bare WC(0001), ending in W versus amorphous SiO2 with 4.1 OH per nm², initial uptake of tetrakis(ethylmethylamido)hafnium with no inhibitor, precursor partial pressure 10 Pa / transition-state theory on rev-vdW-DF2//r2SCAN+rVV10 (no better than guessing on published processes) (remark: this method missed its lab check on sticking probabilities; first steps on ideal surfaces, not a film's selectivity; one patch of a glass that a learned potential made; the slab has a lower form; this approach missed its lab check on selectivity; uptake on SiO2 may be too high; uptake on WC(0001) may be too high) / log10 of the uptake rate on WC(0001) over that on SiO2 (150 °C): 0.0 / log10 of the uptake rate on WC(0001) over that on SiO2 (250 °C): 0.0 / log10 of the uptake rate on WC(0001) over that on SiO2 (350 °C): 0.0